{"compound": "intermediate in aqueous Br2 oxidation of the Ga-As bond in the GaCl2(H2O)-AsH2 GaAs cluster model", "system": "3 further explicit waters, etchant at 1 mol/L, multistep oxidation; at this point: with the bond whole and no new group other than water on the metal after the oxidant has split", "method": "B3LYP-D4/C-PCM", "r(Ga–As_leaving) [angstrom]": 2.822}